{"formula": "CF₄ (tetrafluoromethane)", "sg": "No. 217", "xc": "r2SCAN+rVV10", "formation energy from the elements [eV per atom]": -2.0}